Computed values

| formula | system | functional | remark | result |
|---|---|---|---|---|
| a-In-Ga-O (cation ratio In:Ga = 1:1) | O atom (bonded to 1 In and 2 Ga; 2.87 Å from the defect) at an O vacancy with one H 2.1 Å away (charge -1; as H on metal; the missing O was bonded to 2 In and 1 Ga; the metals nearest to the vacant site are Ga at 1.6 Å, In at 2.0 Å, In at 2.2 Å, In at 3.7 Å and Ga at 3.7 Å) | LAK on r2SCAN geometries | such values missed their lab check; a learned potential made the glass; it may ionize in a larger cell; metals trap two of the electrons, and in HSE06 such forms are almost never as stable as charge +1 | electric quadrupole coupling constant C_Q of the O-17 nucleus 5.18 MHz |
| amorphous Ga-Zn oxide (Ga:Zn = 1:1) | O atom (neighbours Ga at 1.85 Å (which has 4 O), Ga at 1.87 Å (4 O), Zn at 2.07 Å (5 O); 2.59 Å from the defect) at interstitial H (charge -1; as H on metal; nearest metals Zn at 1.7 Å, Zn at 1.7 Å, Ga at 2.6 Å, Ga at 3.0 Å and Zn at 3.4 Å) | LAK on r2SCAN geometries | such values missed their lab check; a learned potential made the glass; the structure isn't a minimum in HSE06; usually not the lowest form at this charge | electric quadrupole coupling constant C_Q of the O-17 nucleus 5.36 MHz; asymmetry parameter of the nuclear quadrupole interaction 0.04 |
| a-Ga-Zn-O (cation ratio Ga:Zn = 5:1) | O atom (bonded to 2 Ga and 1 Zn; 2.82 Å from the defect) at an O vacancy holding two H (charge 0; as two H on metals; the missing O was bonded to 3 Ga; nearest metals Ga at 1.9 Å, Ga at 2.1 Å, Ga at 2.6 Å, Ga at 3.0 Å and Ga at 3.4 Å) | HSE06 on r2SCAN geometries | such values missed their lab check; a learned potential made the glass; the sign means little, as η is near 1 | electric quadrupole coupling constant C_Q of the O-17 nucleus 5.63 MHz |
| amorphous In-Ga-Zn oxide (In:Ga:Zn = 2:1:3) | O atom (bonded to 2 In and 2 Zn; 2.83 Å from the defect) at interstitial H (charge -1; as H on metal; nearest metals Zn at 1.7 Å, Zn at 1.7 Å, Zn at 2.5 Å, Zn at 2.7 Å and In at 3.0 Å) | HSE06 on r2SCAN geometries | such values missed their lab check; a learned potential made the glass; usually not the lowest form at this charge; includes a lasting rearrangement of the glass; the sign means little, as η is near 1 | electric quadrupole coupling constant C_Q of the O-17 nucleus 2.54 MHz |
| a-In-Ga-O (cation ratio In:Ga = 1:2) | O atom (bonded to 3 Ga; 3.11 Å from the defect) at an O vacancy (charge +2; the missing O was bonded to 3 Ga; nearest metals Ga at 2.2 Å, Ga at 2.6 Å, Ga at 2.6 Å, Ga at 3.1 Å and Ga at 3.2 Å) | LAK on r2SCAN geometries | such values missed their lab check; a learned potential made the glass; includes a lasting rearrangement of the glass; the sign means little, as η is near 1 | electric quadrupole coupling constant C_Q of the O-17 nucleus 5.27 MHz |
| a-Ga-Zn-O (cation ratio Ga:Zn = 2:1) | O atom (bonded to 2 Ga and 1 Zn at 1.82 to 1.95 Å), no defects, quench #4 | r2SCAN with semicore states | such values missed their lab check; a learned potential made the glass | electric quadrupole coupling constant C_Q of the O-17 nucleus 5.69 MHz |
| non-crystalline In–Ga–Zn oxide with [In]:[Ga]:[Zn] = 3:1:1 | O atom (bonded to 4 In; 3.67 Å from the defect) at interstitial H (charge +1; as a hydroxyl; nearest metals Ga at 2.4 Å, In at 2.6 Å, Ga at 2.6 Å, In at 2.9 Å and In at 2.9 Å) | LAK on r2SCAN geometries | such values missed their lab check; a learned potential made the glass | electric quadrupole coupling constant C_Q of the O-17 nucleus 1.96 MHz |
| non-crystalline In–Ga–Zn oxide with [In]:[Ga]:[Zn] = 1:3:6 | O atom (bonded to 1 In and 4 Zn; 3.61 Å from the defect) at interstitial H (charge +1; as a hydroxyl; nearest metals Ga at 2.4 Å, Ga at 2.5 Å, Zn at 2.6 Å, Zn at 2.7 Å and Ga at 2.9 Å) | r2SCAN | such values missed their lab check; a learned potential made the glass | electric quadrupole coupling constant C_Q of the O-17 nucleus 1.27 MHz; asymmetry parameter of the nuclear quadrupole interaction 0.30 |
| amorphous In2O3 | O atom (bonded to 3 In; 3.65 Å from the defect) at interstitial H (charge -1; as a hydroxyl; nearest metals In at 2.3 Å, In at 2.7 Å, In at 2.7 Å, In at 2.8 Å and In at 3.1 Å) | LAK on r2SCAN geometries | such values missed their lab check; a learned potential made the glass; it may ionize in a larger cell; metals trap two of the electrons, and in HSE06 such forms are almost never as stable as charge +1; includes a lasting rearrangement of the glass | electric quadrupole coupling constant C_Q of the O-17 nucleus 4.09 MHz |
| amorphous In-Ga-Zn oxide (In:Ga:Zn = 5:1:3) | O atom (bonded to 2 In and 2 Zn; 2.92 Å from the defect) at an O vacancy holding one H (charge +1; as H on metal; the missing O was bonded to 4 In; nearest metals In at 2.0 Å, In at 2.0 Å, In at 2.3 Å, In at 3.6 Å and In at 3.6 Å) | LAK on r2SCAN geometries | such values missed their lab check; a learned potential made the glass | electric quadrupole coupling constant C_Q of the O-17 nucleus 2.49 MHz |
| amorphous InGaZnO4 | O atom (neighbours Zn at 1.88 Å (which has 4 O), Ga at 1.89 Å (5 O), Ga at 1.96 Å (5 O); 2.8 Å from the defect) at interstitial H (charge -1; as H on metal; nearest metals Zn at 1.6 Å, In at 1.9 Å, Zn at 2.5 Å, Ga at 3.5 Å and Ga at 3.5 Å) | LAK on r2SCAN geometries | such values missed their lab check; a learned potential made the glass; usually not the lowest form at this charge | electric quadrupole coupling constant C_Q of the O-17 nucleus 4.46 MHz; asymmetry parameter of the nuclear quadrupole interaction 0.24 |
| amorphous Ga2O3 | O atom (of a hydroxyl; neighbours Ga at 1.89 Å (which has 4 O), Ga at 2.00 Å (4 O); H at 1.035 Å; 1.03 Å from the defect) at an O vacancy holding two H (charge +2; as one H on metal and a hydroxyl; the missing O was bonded to 3 Ga; nearest metals Ga at 1.8 Å, Ga at 1.8 Å, Ga at 2.3 Å, Ga at 2.9 Å and Ga at 3.3 Å) | LAK on r2SCAN geometries | such values missed their lab check; a learned potential made the glass | electric quadrupole coupling constant C_Q of the O-17 nucleus 5.31 MHz; asymmetry parameter of the nuclear quadrupole interaction 0.31 |
| a-In-Ga-O (cation ratio In:Ga = 1:5) | O atom (bonded to 1 In and 2 Ga; 1.70 Å from the defect) at interstitial H (charge +1; as a hydroxyl; nearest metals Ga at 2.4 Å, In at 2.6 Å, Ga at 2.7 Å, Ga at 2.9 Å and Ga at 3.0 Å) | r2SCAN | such values missed their lab check; a learned potential made the glass | electric quadrupole coupling constant C_Q of the O-17 nucleus -3.59 MHz; asymmetry parameter of the nuclear quadrupole interaction 0.53 |
| a-In-Zn-O (cation ratio In:Zn = 1:5) | O atom (neighbours Zn at 1.91 Å (which has 4 O), Zn at 1.96 Å (4 O), Zn at 2.02 Å (4 O), Zn at 2.02 Å (3 O); 2.6 Å from the defect) at an O vacancy holding one H (charge -1; as H on metal; the missing O was bonded to 4 Zn; nearest metals Zn at 1.7 Å, Zn at 1.8 Å, Zn at 1.9 Å, Zn at 2.1 Å and Zn at 3.2 Å) | r2SCAN | such values missed their lab check; a learned potential made the glass; it may ionize in a larger cell; metals trap two of the electrons, and in HSE06 such forms are almost never as stable as charge +1; the sign means little, as η is near 1 | electric quadrupole coupling constant C_Q of the O-17 nucleus 2.41 MHz; asymmetry parameter of the nuclear quadrupole interaction 0.99 |
| non-crystalline In–Ga–Zn oxide with [In]:[Ga]:[Zn] = 4:1:1 | O atom (bonded to 4 In; 2.75 Å from the defect) at an O vacancy (charge 0; the missing O was bonded to 4 In; nearest metals In at 1.6 Å, In at 1.9 Å, In at 2.0 Å, In at 2.7 Å and In at 3.6 Å) | r2SCAN | such values missed their lab check; a learned potential made the glass | electric quadrupole coupling constant C_Q of the O-17 nucleus -3.02 MHz; asymmetry parameter of the nuclear quadrupole interaction 0.74 |
| amorphous In-Ga oxide (In:Ga = 3:1) | O atom (bonded to 4 In at 2.15 to 2.28 Å), defect-free, quenched sample 6 | LAK on r2SCAN geometries | such values missed their lab check; a learned potential made the glass | electric quadrupole coupling constant C_Q of the O-17 nucleus 2.76 MHz |
| non-crystalline In–Ga–Zn oxide with [In]:[Ga]:[Zn] = 1:4:1 | O atom (bonded to 1 In and 2 Ga; 2.94 Å from the defect) at interstitial H (charge -1; as a hydroxyl; nearest metals Ga at 2.5 Å, Ga at 2.7 Å, In at 2.7 Å, In at 2.7 Å and Zn at 2.8 Å) | HSE06 on r2SCAN geometries | such values missed their lab check; a learned potential made the glass; metals trap two of the electrons, and in HSE06 such forms are almost never as stable as charge +1; includes a lasting rearrangement of the glass | electric quadrupole coupling constant C_Q of the O-17 nucleus 4.54 MHz |
| non-crystalline In–Ga–Zn oxide with [In]:[Ga]:[Zn] = 3:2:1 | O atom (bonded to 2 In and 2 Ga; 3.32 Å from the defect) at an O vacancy holding one H (charge +1; as H on metal; the missing O was bonded to 1 In, 1 Ga and 1 Zn; nearest metals Ga at 1.8 Å, In at 2.1 Å, Zn at 2.3 Å, Ga at 3.1 Å and In at 3.7 Å) | HSE06 on r2SCAN geometries | such values missed their lab check; a learned potential made the glass | electric quadrupole coupling constant C_Q of the O-17 nucleus 3.23 MHz |
| amorphous In-Ga-Zn oxide (In:Ga:Zn = 5:1:6) | O atom (bonded to 1 In and 3 Zn; to 1 In and 2 Zn without the defect; 3.15 Å from the defect) at an O vacancy holding one H (charge -1; as H on metal; the missing O was bonded to 2 In and 2 Zn; nearest metals Zn at 1.8 Å, In at 1.9 Å, In at 1.9 Å, Zn at 2.5 Å and Zn at 3.1 Å) | HSE06 on r2SCAN geometries | such values missed their lab check; a learned potential made the glass; the structure isn't a minimum in HSE06; metals trap two of the electrons, and in HSE06 such forms are almost never as stable as charge +1 | electric quadrupole coupling constant C_Q of the O-17 nucleus 4.55 MHz |
| a-In-Zn-O (cation ratio In:Zn = 1:3) | O atom (bonded to 4 Zn at 1.94 to 2.13 Å), no defects, quench #5 | r2SCAN with semicore states | such values missed their lab check; a learned potential made the glass | electric quadrupole coupling constant C_Q of the O-17 nucleus 1.07 MHz |
| amorphous In-Zn oxide (In:Zn = 1:1) | O atom (bonded to 2 In and 2 Zn; 2.64 Å from the defect) at an O vacancy (charge +2; the missing O was bonded to 1 In and 3 Zn; nearest metals In at 1.9 Å, Zn at 2.2 Å, Zn at 2.6 Å, Zn at 3.0 Å and Zn at 3.3 Å) | r2SCAN | such values missed their lab check; a learned potential made the glass; includes a lasting rearrangement of the glass; the sign means little, as η is near 1 | electric quadrupole coupling constant C_Q of the O-17 nucleus -1.98 MHz; asymmetry parameter of the nuclear quadrupole interaction 0.93 |
| non-crystalline In–Ga–Zn oxide with [In]:[Ga]:[Zn] = 2:3:1 | O atom (bonded to 1 In, 1 Ga and 1 Zn at 1.84 to 2.20 Å), no defects, quench #6 | LAK on r2SCAN geometries | such values missed their lab check; a learned potential made the glass | electric quadrupole coupling constant C_Q of the O-17 nucleus 4.06 MHz |
| non-crystalline In–Ga–Zn oxide with [In]:[Ga]:[Zn] = 1:1:2 | O atom (bonded to 1 In, 1 Ga and 1 Zn; 2.78 Å from the defect) at an O vacancy holding one H (charge +1; as H on metal; the missing O was bonded to 1 In, 1 Ga and 2 Zn; nearest metals Ga at 1.8 Å, Zn at 2.2 Å, In at 2.5 Å, Zn at 2.9 Å and Ga at 3.2 Å) | r2SCAN | such values missed their lab check; a learned potential made the glass | electric quadrupole coupling constant C_Q of the O-17 nucleus 3.49 MHz; asymmetry parameter of the nuclear quadrupole interaction 0.84 |
| a-In-Zn-O (cation ratio In:Zn = 2:1) | O atom (bonded to 1 In and 3 Zn at 1.90 to 2.18 Å), no defects, quench #4 | r2SCAN with semicore states | such values missed their lab check; a learned potential made the glass | electric quadrupole coupling constant C_Q of the O-17 nucleus 1.77 MHz |
| a-In-Ga-O (cation ratio In:Ga = 2:1) | O atom (bonded to 1 In and 3 Ga; 2.66 Å from the defect) at an O vacancy holding two H (charge +2; as one H on metal and a hydroxyl; the missing O was bonded to 1 In and 2 Ga; nearest metals Ga at 2.0 Å, Ga at 2.1 Å, In at 2.4 Å, In at 3.0 Å and Ga at 3.7 Å) | LAK on r2SCAN geometries | such values missed their lab check; a learned potential made the glass | electric quadrupole coupling constant C_Q of the O-17 nucleus 2.08 MHz |
| a-In-Zn-O (cation ratio In:Zn = 1:2) | O atom (bonded to 1 In and 3 Zn; 3.06 Å from the defect) at an O vacancy (charge +2; the missing O was bonded to 2 In and 2 Zn; nearest metals In at 2.4 Å, Zn at 2.5 Å, Zn at 2.7 Å, In at 2.8 Å and Zn at 2.9 Å) | r2SCAN | such values missed their lab check; a learned potential made the glass; includes a lasting rearrangement of the glass | electric quadrupole coupling constant C_Q of the O-17 nucleus -2.53 MHz; asymmetry parameter of the nuclear quadrupole interaction 0.85 |
| amorphous Ga-Zn oxide (Ga:Zn = 1:2) | O atom (bonded to 1 Ga and 3 Zn; 2.94 Å from the defect) at an O vacancy holding one H (charge +1; as H on metal; the missing O was bonded to 1 Ga and 3 Zn; nearest metals Ga at 1.8 Å, Zn at 2.3 Å, Zn at 2.4 Å, Zn at 2.5 Å and Zn at 3.6 Å) | r2SCAN | such values missed their lab check; a learned potential made the glass; the sign means little, as η is near 1 | electric quadrupole coupling constant C_Q of the O-17 nucleus -1.48 MHz; asymmetry parameter of the nuclear quadrupole interaction 0.95 |
| non-crystalline In–Ga–Zn oxide with [In]:[Ga]:[Zn] = 2:1:2 | O atom (bonded to 1 In, 1 Ga and 2 Zn; 2.74 Å from the defect) at an O vacancy (charge 0; the missing O was bonded to 2 In, 1 Ga and 1 Zn; nearest metals Zn at 1.5 Å, Ga at 1.6 Å, In at 2.7 Å, In at 2.7 Å and Zn at 3.2 Å) | LAK on r2SCAN geometries | such values missed their lab check; a learned potential made the glass | electric quadrupole coupling constant C_Q of the O-17 nucleus -4.02 MHz |
| amorphous Ga-Zn oxide (Ga:Zn = 1:5) | O atom (bonded to 2 Ga and 1 Zn at 1.84 to 1.95 Å), defect-free, quenched sample 7 | r2SCAN with semicore states | such values missed their lab check; a learned potential made the glass; the sign means little, as η is near 1 | electric quadrupole coupling constant C_Q of the O-17 nucleus 4.86 MHz |
| non-crystalline In–Ga–Zn oxide with [In]:[Ga]:[Zn] = 3:1:2 | O atom (bonded to 1 In, 1 Ga and 1 Zn; 3.61 Å from the defect) at an O vacancy (charge 0; the missing O was bonded to 3 In; nearest metals In at 1.9 Å, In at 1.9 Å, In at 2.3 Å, Zn at 3.5 Å and Zn at 3.5 Å) | r2SCAN | such values missed their lab check; a learned potential made the glass | electric quadrupole coupling constant C_Q of the O-17 nucleus 5.23 MHz; asymmetry parameter of the nuclear quadrupole interaction 0.86 |